- Sc₄PdAu₂Ga (space group R-3m), substitutional In impurity at the Ga site (InGa), site fraction 1/4: hybrid DFT (HSE06) substitution energy 0.38 eV
- Ti₆Ir₇Al₁₆ (space group Fm-3m), substitutional Zn impurity at the Al site (ZnAl) (13-fold site), site fraction 1/16: DFT (PBEsol) substitution energy 1.04 eV
- BaMg₂AgZn (space group I4mm), substitutional Cd impurity at the Ag site (CdAg), site fraction 1/9: hybrid DFT (HSE06) substitution energy 0.05 eV
- Sc₃FeSi₃ (space group C2/m), substitutional Co impurity at the Fe site (CoFe), site fraction 1/6: DFT (PBEsol) substitution energy -0.36 eV